Relaxed structures from a DFT study of Rh(CH2CHCH2)(CO)2 adsorbed on Al/Rh-terminated RhAl(110) precovered with 2.0 CH2CHCH2 per nm²

They can include metastable forms and reference structures, such as a clean host or a free molecule. Learned potentials proposed many of the starting structures, and made any amorphous part.

A slab (Al32C6H10Rh32), relaxed in rev-vdW-DF2 with the first 32 atoms held:
80
Lattice="10.3569 0 0 -3.4523 9.7646 0 0 0 25" pbc="T T F"
Rh 0.863 1.221 6
Al 3.452 1.221 6
Rh 6.042 1.221 6
Al 8.631 1.221 6
Al 0 3.662 6
Rh 2.589 3.662 6
Al 5.178 3.662 6
Rh 7.768 3.662 6
Rh -0.863 6.103 6
Al 1.726 6.103 6
Rh 4.315 6.103 6
Al 6.905 6.103 6
Al -1.726 8.544 6
Rh 0.863 8.544 6
Al 3.452 8.544 6
Rh 6.042 8.544 6
Al 0 0 8.114
Rh 2.589 0 8.114
Al 5.178 0 8.114
Rh 7.768 0 8.114
Rh -0.863 2.441 8.114
Al 1.726 2.441 8.114
Rh 4.315 2.441 8.114
Al 6.905 2.441 8.114
Al -1.726 4.882 8.114
Rh 0.863 4.882 8.114
Al 3.452 4.882 8.114
Rh 6.042 4.882 8.114
Rh -2.589 7.324 8.114
Al 0 7.324 8.114
Rh 2.589 7.324 8.114
Al 5.179 7.324 8.114
Rh 0.837 1.242 10.199
Al 3.456 1.222 10.245
Rh 6.061 1.201 10.182
Rh 2.589 3.662 10.18
Rh 7.772 3.657 10.199
Rh -0.889 6.124 10.2
Al 1.73 6.105 10.245
Rh 4.335 6.084 10.183
Rh 0.863 8.544 10.18
Rh 6.046 8.54 10.199
Al 8.632 1.222 10.275
Al 0.014 3.665 10.267
Al 5.164 3.653 10.264
Al 6.905 6.104 10.275
Al -1.712 8.547 10.267
Al 3.438 8.535 10.264
Rh 2.612 0.015 12.254
Rh 4.31 2.425 12.258
Al 6.836 2.458 12.313
Al -1.655 4.856 12.309
Rh 0.886 4.898 12.254
Rh 2.583 7.307 12.258
Al 5.11 7.341 12.313
Al -3.381 9.738 12.309
Rh 7.806 0.022 12.371
Rh 9.483 2.428 12.425
Al 1.75 2.457 12.425
Rh 6.08 4.904 12.371
Al 0.024 7.339 12.425
Rh 7.756 7.31 12.425
Al 3.468 4.873 12.451
Al 1.742 9.756 12.451
C 7.961 0.425 14.518
C 9.181 1.218 14.519
C 6.237 5.304 14.518
C 7.455 6.1 14.519
C 9.242 2.631 14.621
C 7.511 7.514 14.621
H -0.238 0.676 14.712
H -1.963 5.562 14.713
H 7.078 0.966 14.882
H 8.32 3.146 14.909
H 5.352 5.842 14.883
H 6.586 8.025 14.907
H -0.203 3.084 15.014
H 6.331 4.328 15.004
H -1.936 7.971 15.014
H 4.599 9.214 15.004

A slab (Al32C6H10Rh32), relaxed in rev-vdW-DF2 with the first 32 atoms held:
80
Lattice="10.3569 0 0 -3.4523 9.7646 0 0 0 25" pbc="T T F"
Rh 0.863 1.221 6
Al 3.452 1.221 6
Rh 6.042 1.221 6
Al 8.631 1.221 6
Al 0 3.662 6
Rh 2.589 3.662 6
Al 5.178 3.662 6
Rh 7.768 3.662 6
Rh -0.863 6.103 6
Al 1.726 6.103 6
Rh 4.315 6.103 6
Al 6.905 6.103 6
Al -1.726 8.544 6
Rh 0.863 8.544 6
Al 3.452 8.544 6
Rh 6.042 8.544 6
Al 0 0 8.114
Rh 2.589 0 8.114
Al 5.178 0 8.114
Rh 7.768 0 8.114
Rh -0.863 2.441 8.114
Al 1.726 2.441 8.114
Rh 4.315 2.441 8.114
Al 6.905 2.441 8.114
Al -1.726 4.882 8.114
Rh 0.863 4.882 8.114
Al 3.452 4.882 8.114
Rh 6.042 4.882 8.114
Rh -2.589 7.324 8.114
Al 0 7.324 8.114
Rh 2.589 7.324 8.114
Al 5.179 7.324 8.114
Rh 0.837 1.235 10.182
Al 3.453 1.216 10.238
Rh 6.074 1.202 10.2
Rh 7.794 3.637 10.182
Rh 2.556 3.686 10.203
Al 5.181 3.663 10.235
Rh -0.831 6.084 10.2
Rh 4.289 6.117 10.182
Al 6.905 6.099 10.238
Al -1.723 8.546 10.234
Rh 0.89 8.519 10.182
Rh 6.008 8.569 10.203
Al 8.63 1.214 10.305
Al 0.003 3.666 10.278
Al 1.725 6.096 10.305
Al 3.455 8.548 10.278
Rh 4.333 2.454 12.232
Rh 6.035 4.864 12.237
Rh -2.571 7.337 12.232
Rh -0.87 9.746 12.236
Al 5.108 0.035 12.34
Al 1.801 2.388 12.341
Al 8.56 4.917 12.339
Al 5.253 7.27 12.341
Al 0.025 0 12.412
Al 6.903 2.448 12.422
Rh -0.833 2.48 12.379
Al 3.477 4.882 12.413
Al -0.001 7.33 12.422
Rh 2.619 7.362 12.379
Rh 0.851 4.855 12.452
Rh 4.303 9.738 12.451
C -0.521 2.789 14.52
C 0.6 3.717 14.538
C 2.924 7.673 14.52
C 4.051 8.592 14.537
C 7.397 0.238 14.62
C 0.481 5.126 14.619
H 1.587 3.286 14.758
H 5.035 8.153 14.753
H 6.415 0.66 14.864
H 8.906 3.205 14.929
H -0.505 5.54 14.859
H 1.996 8.096 14.928
H 8.237 0.795 15.033
H -0.28 1.815 14.959
H 1.314 5.691 15.033
H 3.158 6.697 14.96

A slab (Al32C6H10Rh32), relaxed in rev-vdW-DF2 with the first 32 atoms held:
80
Lattice="10.3569 0 0 -3.4523 9.7646 0 0 0 25" pbc="T T F"
Rh 0.863 1.221 6
Al 3.452 1.221 6
Rh 6.042 1.221 6
Al 8.631 1.221 6
Al 0 3.662 6
Rh 2.589 3.662 6
Al 5.178 3.662 6
Rh 7.768 3.662 6
Rh -0.863 6.103 6
Al 1.726 6.103 6
Rh 4.315 6.103 6
Al 6.905 6.103 6
Al -1.726 8.544 6
Rh 0.863 8.544 6
Al 3.452 8.544 6
Rh 6.042 8.544 6
Al 0 0 8.114
Rh 2.589 0 8.114
Al 5.178 0 8.114
Rh 7.768 0 8.114
Rh -0.863 2.441 8.114
Al 1.726 2.441 8.114
Rh 4.315 2.441 8.114
Al 6.905 2.441 8.114
Al -1.726 4.882 8.114
Rh 0.863 4.882 8.114
Al 3.452 4.882 8.114
Rh 6.042 4.882 8.114
Rh -2.589 7.324 8.114
Al 0 7.324 8.114
Rh 2.589 7.324 8.114
Al 5.179 7.324 8.114
Rh 0.859 1.225 10.199
Rh 6.042 1.221 10.18
Rh 7.794 3.641 10.2
Rh 2.57 3.681 10.182
Al 5.176 3.66 10.245
Rh -0.867 6.108 10.199
Rh 4.316 6.103 10.18
Al 3.449 8.543 10.245
Rh 6.067 8.524 10.199
Rh 0.844 8.563 10.182
Al 3.467 1.23 10.263
Al 8.617 1.218 10.268
Al -0.001 3.661 10.275
Al 1.741 6.112 10.263
Al 6.891 6.1 10.268
Al -1.727 8.543 10.275
Al 10.286 0.028 12.31
Al 1.795 2.425 12.312
Rh 4.322 2.458 12.258
Rh 6.019 4.867 12.255
Al 8.56 4.91 12.31
Al 0.069 7.307 12.312
Rh 2.596 7.341 12.258
Rh 4.293 9.75 12.255
Al 6.882 2.426 12.426
Rh -0.851 2.456 12.425
Rh 0.826 4.864 12.37
Rh -2.577 7.338 12.425
Al 5.156 7.309 12.426
Rh -0.9 9.746 12.37
Al 5.164 0.01 12.45
Al 3.438 4.893 12.45
C -0.538 3.678 14.52
C 0.682 4.468 14.519
C -2.265 8.56 14.52
C -1.045 9.35 14.519
C -0.601 2.264 14.621
C -2.329 7.146 14.621
H -1.475 4.22 14.713
H -3.202 9.103 14.712
H 0.322 1.748 14.907
H 1.566 3.927 14.88
H -1.407 6.63 14.908
H -0.161 8.808 14.88
H 2.32 0.563 15.003
H 8.845 1.811 15.016
H 0.594 5.446 15.003
H 7.116 6.694 15.016

A slab (Al32C6H10Rh32), relaxed in rev-vdW-DF2 with the first 32 atoms held:
80
Lattice="10.3569 0 0 -3.4523 9.7646 0 0 0 25" pbc="T T F"
Rh 0.863 1.221 6
Al 3.452 1.221 6
Rh 6.042 1.221 6
Al 8.631 1.221 6
Al 0 3.662 6
Rh 2.589 3.662 6
Al 5.178 3.662 6
Rh 7.768 3.662 6
Rh -0.863 6.103 6
Al 1.726 6.103 6
Rh 4.315 6.103 6
Al 6.905 6.103 6
Al -1.726 8.544 6
Rh 0.863 8.544 6
Al 3.452 8.544 6
Rh 6.042 8.544 6
Al 0 0 8.114
Rh 2.589 0 8.114
Al 5.178 0 8.114
Rh 7.768 0 8.114
Rh -0.863 2.441 8.114
Al 1.726 2.441 8.114
Rh 4.315 2.441 8.114
Al 6.905 2.441 8.114
Al -1.726 4.882 8.114
Rh 0.863 4.882 8.114
Al 3.452 4.882 8.114
Rh 6.042 4.882 8.114
Rh -2.589 7.324 8.114
Al 0 7.324 8.114
Rh 2.589 7.324 8.114
Al 5.179 7.324 8.114
Rh 0.882 1.202 10.189
Rh 6.016 1.245 10.197
Al 8.634 1.224 10.247
Rh 2.597 3.654 10.196
Rh 7.764 3.663 10.181
Rh -0.844 6.084 10.189
Rh 4.29 6.128 10.197
Al 6.908 6.106 10.247
Rh 0.871 8.536 10.196
Rh 6.037 8.546 10.181
Al 3.451 1.224 10.273
Al -0.017 3.653 10.264
Al 5.186 3.668 10.265
Al 1.725 6.107 10.273
Al -1.743 8.536 10.264
Al 3.46 8.551 10.265
Rh 7.772 0.02 12.253
Rh 9.474 2.436 12.264
Al 1.646 2.486 12.327
Al 3.502 4.867 12.298
Rh 6.046 4.902 12.253
Rh 7.748 7.318 12.264
Al -0.08 7.369 12.327
Al 1.775 9.75 12.298
Rh 2.619 0.04 12.369
Al 10.356 -0.001 12.446
Rh 4.283 2.442 12.429
Al 6.907 2.456 12.43
Rh 0.893 4.922 12.369
Al 8.63 4.882 12.446
Rh 2.557 7.325 12.429
Al 5.18 7.338 12.43
C 2.967 0.366 14.504
C 3.298 1.787 14.501
C 1.243 5.247 14.503
C 1.572 6.668 14.502
C 4.606 2.322 14.622
C 2.879 7.206 14.622
H 2.458 2.468 14.703
H 0.731 7.349 14.703
H 5.413 1.64 14.907
H 2.063 4.62 14.884
H 3.687 6.525 14.908
H 0.333 9.503 14.884
H 2.023 0.124 15
H 4.724 3.338 15.003
H 0.299 5.003 15
H 2.996 8.221 15.004

A slab (Al32C11H15O2Rh33), relaxed in rev-vdW-DF2 with the first 32 atoms held:
93
Lattice="10.3569 0 0 -3.4523 9.7646 0 0 0 25" pbc="T T F"
Rh 0.863 1.221 6
Al 3.452 1.221 6
Rh 6.042 1.221 6
Al 8.631 1.221 6
Al 0 3.662 6
Rh 2.589 3.662 6
Al 5.178 3.662 6
Rh 7.768 3.662 6
Rh -0.863 6.103 6
Al 1.726 6.103 6
Rh 4.315 6.103 6
Al 6.905 6.103 6
Al -1.726 8.544 6
Rh 0.863 8.544 6
Al 3.452 8.544 6
Rh 6.042 8.544 6
Al 0 0 8.114
Rh 2.589 0 8.114
Al 5.178 0 8.114
Rh 7.768 0 8.114
Rh -0.863 2.441 8.114
Al 1.726 2.441 8.114
Rh 4.315 2.441 8.114
Al 6.905 2.441 8.114
Al -1.726 4.882 8.114
Rh 0.863 4.882 8.114
Al 3.452 4.882 8.114
Rh 6.042 4.882 8.114
Rh -2.589 7.324 8.114
Al 0 7.324 8.114
Rh 2.589 7.324 8.114
Al 5.179 7.324 8.114
Rh 0.864 1.224 10.198
Rh 6.034 1.223 10.196
Rh 2.597 3.635 10.174
Al -0.014 3.66 10.24
Rh 7.759 3.676 10.231
Rh -0.888 6.125 10.186
Al 1.734 6.088 10.24
Rh 4.323 6.104 10.203
Al -1.71 8.543 10.245
Rh 0.894 8.527 10.226
Rh 6.041 8.538 10.2
Al 3.47 1.221 10.281
Al 8.625 1.239 10.251
Al 5.165 3.651 10.27
Al 6.911 6.122 10.27
Al 3.461 8.543 10.277
Al 0.006 0.002 12.247
Rh 0.836 4.848 12.217
Rh 7.798 0.059 12.349
Al 6.855 2.465 12.316
Al 3.387 4.803 12.265
Al 0.057 7.261 12.31
Al 5.192 0.014 12.369
Al 1.717 2.42 12.354
Rh 4.323 2.43 12.427
Rh 9.488 2.429 12.428
Al -1.702 4.889 12.365
Rh 6.085 4.892 12.395
Rh 2.583 7.334 12.431
Rh -2.536 7.361 12.397
Al 5.212 7.384 12.378
Rh -0.869 9.759 12.352
Rh 4.214 5.894 14.21
C 6.019 4.93 14.418
C 8.025 0.423 14.502
C 8.422 1.823 14.494
C 2.644 7.146 14.486
C -1.299 8.069 14.491
C -0.859 9.439 14.512
C -0.605 2.307 14.623
C 3.962 2.75 14.63
C -2.645 7.639 14.596
H 7.626 2.558 14.688
H -0.52 7.306 14.659
H 2.209 4.04 14.826
H 7.043 0.236 14.948
H 0.163 1.592 14.936
H 3.352 1.875 14.873
H 6.983 8.395 14.91
H 5.327 9.511 14.924
H 0.154 9.574 14.903
H 1.875 0.373 14.96
H -0.463 3.314 15.018
H 7.545 6.66 15.036
H 4.952 2.635 15.089
C 3.269 3.961 15.117
O 6.696 4.596 15.334
O 2.071 7.626 15.405
C 3.706 4.84 16.116
H 2.978 5.477 16.621
H 4.63 4.637 16.658

A slab (Al32C11H15O2Rh33), relaxed in rev-vdW-DF2 with the first 32 atoms held:
93
Lattice="10.3569 0 0 -3.4523 9.7646 0 0 0 25" pbc="T T F"
Rh 0.863 1.221 6
Al 3.452 1.221 6
Rh 6.042 1.221 6
Al 8.631 1.221 6
Al 0 3.662 6
Rh 2.589 3.662 6
Al 5.178 3.662 6
Rh 7.768 3.662 6
Rh -0.863 6.103 6
Al 1.726 6.103 6
Rh 4.315 6.103 6
Al 6.905 6.103 6
Al -1.726 8.544 6
Rh 0.863 8.544 6
Al 3.452 8.544 6
Rh 6.042 8.544 6
Al 0 0 8.114
Rh 2.589 0 8.114
Al 5.178 0 8.114
Rh 7.768 0 8.114
Rh -0.863 2.441 8.114
Al 1.726 2.441 8.114
Rh 4.315 2.441 8.114
Al 6.905 2.441 8.114
Al -1.726 4.882 8.114
Rh 0.863 4.882 8.114
Al 3.452 4.882 8.114
Rh 6.042 4.882 8.114
Rh -2.589 7.324 8.114
Al 0 7.324 8.114
Rh 2.589 7.324 8.114
Al 5.179 7.324 8.114
Rh 0.871 1.226 10.213
Rh 6.037 1.21 10.197
Rh 2.617 3.643 10.181
Al 0.006 3.674 10.248
Rh 7.774 3.669 10.193
Rh -0.901 6.136 10.218
Al 1.723 6.105 10.231
Rh 4.34 6.082 10.179
Al -1.727 8.544 10.238
Al 3.443 8.534 10.25
Rh 6.038 8.536 10.214
Rh 0.819 8.568 10.219
Al 3.45 1.221 10.281
Al 8.632 1.22 10.253
Al 5.174 3.663 10.255
Al 6.902 6.104 10.278
Al 6.913 2.436 12.229
Rh 0.867 4.87 12.234
Rh 2.6 7.323 12.233
Al 10.333 0.016 12.255
Al 3.392 4.924 12.349
Rh 7.761 0.011 12.393
Rh 4.335 2.443 12.375
Rh 9.477 2.443 12.385
Al 1.731 2.501 12.366
Al -1.699 4.881 12.367
Rh 6.043 4.86 12.369
Al 0.08 7.265 12.401
Al 5.123 7.294 12.362
Al 1.734 9.737 12.367
Rh 2.536 0.035 12.456
Rh 7.714 7.356 12.452
C 2.256 0.207 14.402
C 7.452 7.543 14.397
C 9.046 0.876 14.496
C 5.609 3.332 14.513
C 7.793 0.191 14.588
H 9.932 0.243 14.64
C 9.295 2.289 14.571
C 4.358 2.657 14.576
H 6.498 2.698 14.639
C 5.846 4.737 14.564
Rh -0.885 7.937 14.559
H 3.497 3.239 14.923
H 5.019 5.362 14.919
H 6.941 0.765 14.968
H 4.385 1.645 14.981
H -0.092 2.564 14.991
H 8.478 2.907 14.959
H 6.812 5.036 14.974
H 4.387 8.943 14.993
O 1.942 0.908 15.307
H 1.3 6.396 15.316
O 6.687 7.593 15.303
H -0.873 5.285 15.745
H 1.601 8.812 15.782
C 0.523 6.936 15.867
C -0.737 6.323 16.055
C 0.668 8.326 16.075
H -1.426 6.692 16.82
H 0.078 8.838 16.84

A slab (Al32C11H15O2Rh33), relaxed in rev-vdW-DF2 with the first 32 atoms held:
93
Lattice="10.3569 0 0 -3.4523 9.7646 0 0 0 25" pbc="T T F"
Rh 0.863 1.221 6
Al 3.452 1.221 6
Rh 6.042 1.221 6
Al 8.631 1.221 6
Al 0 3.662 6
Rh 2.589 3.662 6
Al 5.178 3.662 6
Rh 7.768 3.662 6
Rh -0.863 6.103 6
Al 1.726 6.103 6
Rh 4.315 6.103 6
Al 6.905 6.103 6
Al -1.726 8.544 6
Rh 0.863 8.544 6
Al 3.452 8.544 6
Rh 6.042 8.544 6
Al 0 0 8.114
Rh 2.589 0 8.114
Al 5.178 0 8.114
Rh 7.768 0 8.114
Rh -0.863 2.441 8.114
Al 1.726 2.441 8.114
Rh 4.315 2.441 8.114
Al 6.905 2.441 8.114
Al -1.726 4.882 8.114
Rh 0.863 4.882 8.114
Al 3.452 4.882 8.114
Rh 6.042 4.882 8.114
Rh -2.589 7.324 8.114
Al 0 7.324 8.114
Rh 2.589 7.324 8.114
Al 5.179 7.324 8.114
Rh 0.857 1.23 10.207
Rh 6.039 1.211 10.203
Rh 2.586 3.658 10.19
Rh 7.77 3.669 10.208
Rh -0.842 6.087 10.176
Rh 4.326 6.109 10.21
Al 6.906 6.1 10.25
Rh 0.856 8.549 10.196
Rh 6.007 8.559 10.2
Al 3.442 1.213 10.293
Al 8.629 1.215 10.259
Al 0.006 3.667 10.268
Al 5.185 3.661 10.255
Al 1.725 6.109 10.25
Al -1.73 8.543 10.252
Al 3.444 8.546 10.278
Al 3.456 4.876 12.245
Rh 7.76 7.278 12.235
Al 6.912 2.451 12.274
Al -0.048 7.339 12.291
Al -3.395 9.701 12.27
Al 5.134 0.002 12.361
Rh 7.692 0.023 12.437
Al 1.746 2.424 12.371
Rh -0.875 2.488 12.396
Rh 4.33 2.485 12.372
Al -1.712 4.904 12.37
Rh 0.887 4.897 12.371
Rh 6.035 4.875 12.433
Rh 2.576 7.314 12.374
Al 5.191 7.325 12.383
Rh -0.874 9.731 12.421
Rh 9.567 0.479 14.42
C 9.353 2.442 14.416
C 7.595 0.187 14.475
C 4.619 2.814 14.519
C 5.82 3.638 14.496
C 2.136 5.827 14.518
C 5.896 5.05 14.637
C 0.879 5.157 14.562
C 2.368 7.23 14.573
H 6.76 3.097 14.673
H 3.019 5.187 14.662
C -1.082 9.566 14.663
H -1.03 8.485 14.845
H 3.319 0.28 14.937
H 3.734 3.301 14.948
H 0.021 5.75 14.898
H 1.535 7.853 14.918
H 4.787 1.832 14.973
H 0.89 4.154 14.985
H 6.831 5.468 15.014
H 5.008 5.59 14.978
H 3.329 7.54 14.985
O 6.813 0.303 15.359
O 9.099 3.13 15.356
C 1.266 0.375 15.469
H 1.4 1.411 15.804
H 7.234 8.269 16.033
C -3.168 9.361 16.102
H 10.096 0.001 16.959

A slab (Al32C11H15O2Rh33), relaxed in rev-vdW-DF2 with the first 32 atoms held:
93
Lattice="10.3569 0 0 -3.4523 9.7646 0 0 0 25" pbc="T T F"
Rh 0.863 1.221 6
Al 3.452 1.221 6
Rh 6.042 1.221 6
Al 8.631 1.221 6
Al 0 3.662 6
Rh 2.589 3.662 6
Al 5.178 3.662 6
Rh 7.768 3.662 6
Rh -0.863 6.103 6
Al 1.726 6.103 6
Rh 4.315 6.103 6
Al 6.905 6.103 6
Al -1.726 8.544 6
Rh 0.863 8.544 6
Al 3.452 8.544 6
Rh 6.042 8.544 6
Al 0 0 8.114
Rh 2.589 0 8.114
Al 5.178 0 8.114
Rh 7.768 0 8.114
Rh -0.863 2.441 8.114
Al 1.726 2.441 8.114
Rh 4.315 2.441 8.114
Al 6.905 2.441 8.114
Al -1.726 4.882 8.114
Rh 0.863 4.882 8.114
Al 3.452 4.882 8.114
Rh 6.042 4.882 8.114
Rh -2.589 7.324 8.114
Al 0 7.324 8.114
Rh 2.589 7.324 8.114
Al 5.179 7.324 8.114
Rh 0.853 1.232 10.192
Rh 6.033 1.223 10.196
Rh 2.6 3.634 10.171
Al -0.015 3.66 10.239
Rh 7.756 3.679 10.23
Rh -0.885 6.121 10.186
Al 1.734 6.092 10.238
Rh 4.322 6.106 10.202
Al -1.714 8.542 10.245
Rh 0.889 8.534 10.219
Rh 6.05 8.531 10.213
Al 3.466 1.223 10.279
Al 8.62 1.239 10.255
Al 5.165 3.653 10.269
Al 6.91 6.124 10.274
Al 3.459 8.546 10.279
Al 10.348 0.009 12.249
Rh 0.836 4.854 12.209
Al 1.711 2.423 12.343
Al 6.85 2.471 12.316
Al 3.385 4.803 12.259
Al 0.057 7.287 12.303
Rh -0.885 9.745 12.343
Al 5.172 0.015 12.386
Rh 7.782 0.058 12.351
Rh 4.321 2.429 12.426
Rh 9.483 2.436 12.428
Al -1.705 4.898 12.362
Rh 6.074 4.901 12.396
Rh 2.576 7.335 12.43
Rh -2.511 7.376 12.423
Al 5.197 7.383 12.381
Rh 4.196 5.887 14.211
C 6.004 4.946 14.421
C 7.998 0.393 14.513
C 8.352 1.8 14.493
C -1.782 7.051 14.54
C 2.613 7.124 14.489
C -2.193 8.399 14.537
C -1.232 9.5 14.48
C -0.695 2.336 14.63
C 4.02 2.711 14.636
H 7.528 2.511 14.665
H -0.705 6.867 14.668
H 2.227 3.949 14.819
H 1.838 0.665 14.917
H 3.456 1.805 14.882
H 7.144 8.618 14.874
H -0.257 9.242 14.916
H 5.317 9.5 14.934
H 7.018 0.179 14.953
H 0.092 1.655 14.97
H -0.6 3.35 15.022
H 7.952 6.3 15.017
H 5.018 2.639 15.085
C 3.286 3.899 15.119
O 6.674 4.612 15.344
O 2.024 7.592 15.404
C 3.691 4.803 16.109
H 2.939 5.42 16.603
H 4.617 4.634 16.659

A slab (Al32C11H15O2Rh33), relaxed in rev-vdW-DF2 with the first 32 atoms held:
93
Lattice="10.3569 0 0 -3.4523 9.7646 0 0 0 25" pbc="T T F"
Rh 0.863 1.221 6
Al 3.452 1.221 6
Rh 6.042 1.221 6
Al 8.631 1.221 6
Al 0 3.662 6
Rh 2.589 3.662 6
Al 5.178 3.662 6
Rh 7.768 3.662 6
Rh -0.863 6.103 6
Al 1.726 6.103 6
Rh 4.315 6.103 6
Al 6.905 6.103 6
Al -1.726 8.544 6
Rh 0.863 8.544 6
Al 3.452 8.544 6
Rh 6.042 8.544 6
Al 0 0 8.114
Rh 2.589 0 8.114
Al 5.178 0 8.114
Rh 7.768 0 8.114
Rh -0.863 2.441 8.114
Al 1.726 2.441 8.114
Rh 4.315 2.441 8.114
Al 6.905 2.441 8.114
Al -1.726 4.882 8.114
Rh 0.863 4.882 8.114
Al 3.452 4.882 8.114
Rh 6.042 4.882 8.114
Rh -2.589 7.324 8.114
Al 0 7.324 8.114
Rh 2.589 7.324 8.114
Al 5.179 7.324 8.114
Rh 0.865 1.219 10.176
Al 3.443 1.224 10.242
Rh 6.041 1.22 10.213
Al 8.641 1.218 10.246
Al -0.019 3.656 10.245
Rh 2.565 3.668 10.243
Al 5.157 3.655 10.25
Rh 7.741 3.678 10.187
Rh -0.863 6.101 10.23
Rh 4.317 6.108 10.168
Rh 0.886 8.527 10.186
Rh 6.068 8.536 10.242
Al 3.477 8.555 10.246
Al 1.718 6.116 10.262
Al 6.908 6.086 10.256
Al -1.705 8.544 10.25
Rh 2.586 0.023 12.238
Rh -0.848 2.421 12.243
Al 5.136 0.028 12.29
Al 6.953 2.409 12.294
Al 3.418 4.945 12.29
Al 5.235 7.268 12.311
Rh 2.682 7.387 12.337
Al 0.003 0.024 12.386
Al 1.716 2.433 12.408
Rh 4.322 2.434 12.429
Rh 5.953 4.811 12.354
Al 8.56 4.789 12.365
Rh 0.875 4.897 12.426
Rh -2.577 7.34 12.43
Al 0.08 7.404 12.396
Rh 4.314 9.761 12.428
Rh -0.888 6.034 14.313
C 5.372 4.497 14.45
C 0.967 5.095 14.421
C -2.306 7.589 14.399
C 5.156 3.052 14.505
C 2.994 7.789 14.473
C 3.364 9.2 14.495
C 3.883 2.437 14.614
C 4.687 9.693 14.621
H 5.995 0.137 14.706
H 6.04 2.442 14.744
H 4.488 5.062 14.783
H 3.037 3.069 14.899
H 3.779 7.131 14.874
H 2.024 7.575 14.935
H 5.476 8.993 14.911
H 8.29 0.943 14.993
H 3.822 1.41 14.979
H 6.274 4.853 14.958
O 1.708 4.855 15.317
O -2.688 8.271 15.29
H 7.971 3.701 15.527
C -1.506 4.303 15.755
H -0.575 3.75 15.876
C -1.674 5.587 16.308
H 7.668 5.971 16.44
C -0.581 6.468 16.513
H 0.408 6.078 16.745
H -0.795 7.489 16.832
